## amorphous SiO2 with 4.1 OH per nm², reaction O-H* + Ru(EtCp)2 → O-Ru(EtCp)* + EtCpH (Ru(EtCp)2 = bis(ethylcyclopentadienyl)ruthenium) at a full inhibitor layer of CF3COOH (bound by CF3COOH + OH* → C2O2F3* + H2O; 3.4 per nm²), 1.45 nm² cell
optB88-vdW//r2SCAN+rVV10 results
remark: not checked against measurements; one patch of a glass that a learned potential made; the slab has a lower form
reaction energy (from the separated reactants to the adsorbed products): 1.17 eV

## reaction MoO(OH)* → MoO* + OH* on Mo/Si-terminated tetragonal MoSi2(110)
r2SCAN+rVV10//rev-vdW-DF2 results
remark: this method puts whole depositions too far uphill
reaction energy (each species adsorbed separately): 1.23 eV

## RuO(CH2CHCHCH2)* dissociation into RuO* and CH2CHCHCH2* on Ru(10-11)
optB88-vdW//rev-vdW-DF2 results
remark: this method puts whole depositions too far uphill
reaction energy (each species adsorbed separately): 0.00 eV

## step in which adsorbed CH2CH(CH)O and adsorbed O react to give adsorbed CH2CH(C)O and adsorbed OH on Mo(321)
RPBE//rev-vdW-DF2 results
remark: not checked against measurements
reaction energy (each species adsorbed separately): -0.28 eV

## otherwise H-terminated Si(001)-(2×1) with nonrebonded SB steps, reaction GaCl3(g) → GaCl2* + Cl* (dissociative adsorption) at two neighbouring atoms of a step's edge (bare Si and bare Si), 4.73 nm² cell
HSE06-D3(BJ)//r2SCAN+rVV10 results
remark: not checked against measurements
reaction energy (from the separated reactants to the product): -3.10 eV

## amorphous Si3N4 film surface with NH2 and NH site densities of 4.3 and 4.3 nm⁻², respectively, reaction Ru(dmbd)(CO)3 → Ru(dmbd)(CO)2* + CO (Ru(dmbd)(CO)3 = tricarbonyl(2,3-dimethylbutadiene)ruthenium) at a full inhibitor layer of acetic acid (bound by AcOH + NH2* → C2H3O2* + NH3; 4.3 per nm²), less one molecule per cell,, 1.16 nm² cell
r2SCAN+rVV10 results
remark: not checked against measurements; its edge-sharing tetrahedra may be unusually reactive; one patch of a glass that a learned potential made; the separated products may be too high; the slab has a lower form
reaction energy (from the separated reactants to the separated products): 0.65 eV

## the reaction ring-C5* → CCCCC* on Ir(111), ring-C5: a ring of bare carbon atoms
rev-vdW-DF2 results
remark: not checked against measurements
reaction energy (each species adsorbed separately): -1.34 eV

## strained Si0.5Ge0.5(001)-(2×1):H, lattice-matched in plane to Si (strain −2.0%), reaction BH3(g) + H* → BH2* + H2(g) (exchange with a surface group; the two bonds swap partners) at a surface Si atom, 2.36 nm² cell
ωB97M-V//r2SCAN+rVV10 results
remark: not checked against measurements; one random arrangement of the alloy; other bonds change too
reaction energy (from the separated reactants to the separated products): 0.08 eV
reaction energy (from the separated reactants to the adsorbed products, before desorption): -0.01 eV
desorption energy of the gaseous product: 0.09 eV